Computed values

r2SCAN meta-GGA run on diffusion of the pair of substitutional Cu and a vacancy on Si sites along the (211) twin boundary in C11b WSi2 (remark: not checked against measurements) finished: defect segregation energy, E_seg, from the WSi2 bulk to the boundary (negative for attraction) = -1.46 eV